Calculated properties

an antipolar Pbca ZrO2 (001) slab in vacuum (6 cation layers) (indexed on a 10.1 × 5.3 × 5.1 Å cell, bare, doped with 2 Gd for Zr and 1 O vacancy per 53 Å² cell, dopants in the second cation layer) was studied in r2SCAN+rVV10 (remark: not checked against measurements), where its energy to dissolve cubic bixbyite Gd2O3 in the host and precipitate monoclinic ZrO2 equals -0.294 eV per Gd and its change in E_vac(dopant side) − E_vac(far side) due to doping equals 1.10 eV. Within PBEsol on r2SCAN+rVV10 geometries, a free-standing (001) film of 6 cation layers cut from antipolar orthorhombic (Pbca) HfO2 (indexed on a 10.0 × 5.2 × 5.0 Å cell, bare, doped with 2 Gd for Hf and 1 O vacancy per 52 Å² cell, dopants in the outermost cation layer) (remark: not checked against measurements) is found to have an energy to dissolve cubic bixbyite Gd2O3 in the host and precipitate monoclinic HfO2 of -0.302 eV per Gd and a change in E_vac(dopant side) − E_vac(far side) due to doping of -1.66 eV.